Calculated properties

Task: estimate the r2SCAN result for the (11-20) surface of Rb2LiRhBr6 [P-3m1] (film thickness 10.9 Å).
Answer: theoretical band-gap energy 1.42 eV

Q: What does r2SCAN give for a (311) thin film of ytterbium trialuminide (YbAl3) (~8 Å thick, outermost Al replaced by Ga)?
A: The theoretical band-gap energy is 0.00 eV.